HSE06+D3 predicts that a two-dimensional structure of HfTiS₂Se₂ [C2/m] (1 layer) has a cleavage energy Ecl of 0.3 J m-2.
PET-OMAD-S+D3(BJ) (machine-learned potential) predicts that a sheet of Ga4TeS3 [Cm] (1 layer) has a cleavage energy Ecl of 0.4 J m-2.